Zr₃ScSb₂ in I4mm, tetragonal, at 600 K; r2SCAN meta-GGA (remark: metallic, and in good metals electrons carry most of the heat; the lattice part leaves out scattering by electrons, so may be too high); phonon thermal conductivity along the a axis 6.3 W/m-K; b-direction phonon thermal conductivity k_ph 6.3 W/m-K; c-axis lattice thermal conductivity 2.6 W/m-K
Sr₂Sb₂O₅ in Pnma, orthorhombic, at 600 K; r2SCAN meta-GGA; phonon thermal conductivity along the a axis 0.87 W/m-K; b-direction phonon thermal conductivity k_ph 2.1 W/m-K; c-axis lattice thermal conductivity 1.9 W/m-K